Calculated properties

r²SCAN gives the (110) surface of MgScZr2 (space group Pmm2) (10.3 Å film) a work function of 3.85 eV. HSE gives the (010) surface of Sc6Sb3AsSe2 (space group C2/m) (5.9 Å film) a work function of 3.76 eV. GGA-PBEsol gives the (110) facet of Mg4Pt5Cu (space group P4/mmm) (8.3 Å film) a work function of 4.33 eV. HSE gives the (110) facet of PtGaAl4 (space group I4_1/amd) (10.5 Å film) a work function of 4.52 eV. r²SCAN gives the (001) surface of Y2PdGe (space group P21/m) (14.5 Å film) a work function of 2.44 eV. WC gives the (101) surface of bct Sn (space group I4/mmm) (12.8 Å film) a work function of 4.11 eV. When Sn (β, I41/amd) is measured, the work function is 4.5 eV (outgassed surface, photoelectric threshold). GGA-PBEsol predicts that the (010) facet of FeSeO (space group P2_1/c) (10.3 Å film) has a work function of 5.06 eV. HSE predicts that the (11-20) facet of PtCu2Al2 (space group P3m1) (6.1 Å film) has a work function of 4.60 eV. HSE gives the (110) facet of TaWCr2 (space group Fm-3m) (4.3 Å film) a work function of 4.63 eV. optB88-vdW predicts that the (001) facet of Pd5Se4 (space group P2_1/c) (10.8 Å film) has a work function of 5.33 eV. HISS predicts that the (110) surface of Sc2Zr3Ni2 (space group C2/m) (9.3 Å film) has a work function of 3.66 eV. HSE gives the (101) facet of RuPt5 (space group P4/mmm) (8.0 Å film) a work function of 5.36 eV. optB88-vdW gives the (100) surface of CoNi5 (space group Cmmm) (10.4 Å film) a work function of 4.62 eV. r²SCAN gives the (101) facet of Ta4PtNi (space group P4/mcc) (7.8 Å film) a work function of 4.39 eV. r2SCAN+SOC gives the (100) facet of AuAg4In (space group Cmmm) (8.2 Å film) a work function of 4.38 eV. BEEF-vdW gives the (11-20) surface of HfTi3Bi2P2 (space group P3m1) (5.5 Å film) a work function of 4.45 eV. vdW-DF3-opt2 predicts that the (11-20) facet of Co2MoSi3 (space group R3m) (9.5 Å film) has a work function of 4.91 eV. r2SCAN+SOC gives the (100) surface of V8W (space group I4/mmm) (8.9 Å film) a work function of 3.74 eV. LDA predicts that the (100) facet of LaIr2Ge2 (space group P4/nmm) (8.5 Å film) has a work function of 4.26 eV. GGA-PBEsol predicts that the (110) facet of fluorite NpO2 (7.5 Å film) (remark: doubtful) has a work function of 3.04 eV. LDA predicts that the (0001) surface of RhPd3As8 (space group R-3) (3.5 Å film) has a work function of 5.03 eV. SG4 predicts that the (10-10) surface of BaIrGa2 (space group P63/mmc) (11.1 Å film) has a work function of 2.98 eV. r²SCAN predicts that the (010) facet of Ru2Co3Ni2 (space group Cm) (3.6 Å film) (remark: doubtful) has a work function of 4.63 eV. r2SCAN-L predicts that the (0001) surface of V4Mo (space group R-3m) (13.0 Å film) has a work function of 3.79 eV. HSE predicts that a (001)-cut slab of LaSn (about 13 Å thick, with Ba for the outermost La) has a work function of 2.60 eV. GGA-PBEsol predicts that the (10-11) surface of Mo2O3 (space group R-3c) (9.7 Å film) has a work function of 3.97 eV. HSE12s predicts that the (100) surface of ScZr2Ni2 (space group P4/mbm) (3.6 Å film) has a work function of 3.39 eV. WC predicts that the (10-10) facet of HfMo2N3 (space group P6_322) (13.0 Å film) (remark: doubtful: the differences between the cells may be largely numerical noise or rounding) has a work function of 3.22 eV. r²SCAN predicts that the (10-11) surface of PtAg (space group R-3m) (9.6 Å film) has a work function of 4.71 eV. GGA-PBEsol gives the (101) surface of Zr2Sn (space group I4/mmm) (13.8 Å film) a work function of 3.22 eV. r²SCAN gives the (11-20) facet of Co3PtCu3 (space group R3m) (6.4 Å film) a work function of 4.56 eV. r²SCAN gives the (101) facet of Ti4Pd (space group I4/mmm) (9.1 Å film) a work function of 3.28 eV.